{"formula": "InTi4SiC2", "sg": "P-6m2, no. 187", "case": "B substituting for C, 1 in every 8 substituted", "xc": "PET-MAD-S 1.6 (machine-learned potential)", "substitutional energy [eV]": 1.40}
{"formula": "Y4GeBiSe2", "sg": "P2/m, no. 10", "case": "Pb substituting for Bi, 1 in every 4 substituted", "xc": "PET-MAD-S 1.6 (machine-learned potential)", "substitutional energy [eV]": 0.84}
{"formula": "In2IrBa", "sg": "R3m, no. 160", "case": "Ge substituting for In (site 2 of 2), 1 in every 16 substituted", "xc": "DFT (PBEsol)", "substitutional energy [eV]": -0.23}
{"formula": "Ba2IrGaN", "sg": "P4/mmm", "case": "Cs substituting for Ba, 1 in 12", "xc": "PET-MAD-S 1.6 (machine-learned potential)", "substitutional energy [eV]": 1.84}
{"formula": "TaTi3Si2Ge2", "sg": "Pmm2", "case": "Mo substituting for Ta, 1 in 4", "xc": "DFT (r2SCAN)", "substitutional energy [eV]": 0.33}
{"formula": "SnTiSe4", "sg": "P-3m1, no. 164", "case": "Al substituting for Sn, 1 in every 6 substituted", "xc": "r2SCAN+D3(BJ)", "substitutional energy [eV]": -0.71}
{"formula": "PtZr2HfSe8", "sg": "P2/m, no. 10", "case": "As substituting for Se (next to 2 Pt and 1 Zr), 1 in every 16 substituted", "xc": "DFT-LDA", "remark": "doubtful: it includes the strain energy of another functional's geometry", "substitutional energy [eV]": 0.87}
{"formula": "Cu2ZnGeTe4", "sg": "I-42m", "case": "In substituting for Ge, 1 in 4", "xc": "BEEF-vdW", "remark": "doubtful: it includes the strain energy of another functional's geometry", "substitutional energy [eV]": -0.60}
{"formula": "chalcopyrite CdSiSb2", "case": "vanadium substituting for Si, 1 in every 8 substituted", "xc": "MACE-MPA-0 (machine-learned potential)", "substitutional energy [eV]": 1.00}
{"formula": "Au8Cr", "sg": "I4/mmm, no. 139", "case": "Pd substituting for Au (next to 10 Au and 2 Cr), 1 in every 24 substituted", "xc": "DFT (r2SCAN)", "substitutional energy [eV]": -0.37}
{"formula": "Ba2ZnSn", "sg": "Fm-3m", "case": "Sr substituting for Ba, 1 in 16", "xc": "hybrid DFT (HSE06)", "remark": "doubtful: it includes the strain energy of another functional's geometry", "substitutional energy [eV]": 0.09}
{"formula": "BiRhSe", "sg": "P2_13, no. 198", "case": "Pt substituting for Rh, 1 in every 8 substituted", "xc": "LAK", "remark": "doubtful: it includes the strain energy of another functional's geometry", "substitutional energy [eV]": 0.16}
{"formula": "orthorhombic YLaO3", "case": "Ta substituting for Y, 1 in every 8 substituted", "xc": "DFT (PBEsol)", "substitutional energy [eV]": 4.16}
{"formula": "Ca4Zr3TaN8", "sg": "R-3m", "case": "P substituting for N (next to 3 Ca and 3 Zr), 1 in 16", "xc": "DFT (PBEsol)", "substitutional energy [eV]": 2.95}
{"formula": "SrPt2B", "sg": "P3212", "case": "C substituting for B, 1 in 9", "xc": "PET-OMat-S (machine-learned potential)", "substitutional energy [eV]": 1.59}
{"formula": "Zn2CdSe3", "sg": "Cc, no. 9", "case": "P substituting for Se (site 3 of 3), 1 in every 18 substituted", "xc": "DFT (PBEsol)", "substitutional energy [eV]": 1.97}
{"formula": "Ti2AgCu3", "sg": "P3m1", "case": "Zn substituting for Ag, 1 in 9", "xc": "optPBE-vdW", "remark": "doubtful: it includes the strain energy of another functional's geometry", "substitutional energy [eV]": -0.51}
{"formula": "tetragonal VLaO4", "sg": "I4_1/amd, no. 141", "case": "Au substituting for vanadium, 1 in every 6 substituted", "xc": "mBEEF", "remark": "doubtful: it includes the strain energy of another functional's geometry", "substitutional energy [eV]": 12.11}
{"formula": "BiCu4Mg", "sg": "F-43m, no. 216", "case": "As substituting for Bi, 1 in every 4 substituted", "xc": "DFT (r2SCAN)", "substitutional energy [eV]": -0.19}
{"formula": "CuPd2Sc", "sg": "P4/mmm, no. 123", "case": "Zn substituting for Pd, 1 in every 16 substituted", "xc": "SevenNet-l3i5 (machine-learned potential)", "substitutional energy [eV]": 1.13}
{"formula": "LiTiIrSi", "sg": "F-43m", "case": "Mg substituting for Li, 1 in 16", "xc": "DFT (PBEsol)", "substitutional energy [eV]": 1.73}
{"formula": "CrN", "sg": "I4/m, no. 87", "case": "Fe substituting for Cr, 1 in every 12 substituted", "xc": "hybrid DFT (HSE06)", "remark": "doubtful: the cells may differ in a second way, such as a distortion that only some of them made, so their differences needn't come from the stated change", "substitutional energy [eV]": 1.10}
{"formula": "Ti2HfN3", "sg": "P4/nmm, no. 129", "case": "S substituting for N (next to 6 Ti), 1 in every 24 substituted", "xc": "hybrid DFT (HSE06)", "remark": "doubtful: it includes the strain energy of another functional's geometry", "substitutional energy [eV]": 2.08}
{"formula": "In3Au2PtSc3", "sg": "P31m, no. 157", "case": "Cd substituting for Au, 1 in every 6 substituted", "xc": "DFT (PBEsol)", "substitutional energy [eV]": 1.19}